Simulation summary

| Crystal | Method | Result |
|---|---|---|
| abstraction reaction Hf(CH3O)4 + Cl → Hf(CH3O)3(HCHO) + HCl in the gas phase | ωB97X-D3(BJ) | Hirshfeld charge on the Hf in the first product 0.89 e; Cl-H distance (new bond in the second product) 1.28 Å; Cl-H Mayer bond order (new bond in the second product) 0.99; Hirshfeld charge on the Cl in the second product -0.13 e |
| gas-phase abstraction Hf(N(CH3)2)3Cp + OH → Hf(CH3NCH2)(N(CH3)2)2Cp + H2O | ωB97X-D3(BJ) | Hirshfeld charge on the Hf in the first product 0.60 e; O-H distance (new bond in the second product) 0.96 Å; O-H Mayer bond order (new bond in the second product) 1.00; Hirshfeld charge on the O in the second product -0.33 e |